DFT results

* amorphous AlOF model, ligand transfer F* + SOCl2 → Cl* + SOFCl, which hands Cl to a top Al atom (originally bonded to 4 F and 2 O), 1.39 nm² cell: RPBE//r2SCAN+rVV10 (remark: not checked against measurements; includes a rearrangement after desorption; one site of one small amorphous model; the starting site has a lower form) E$_{des}$(product) -1.08 eV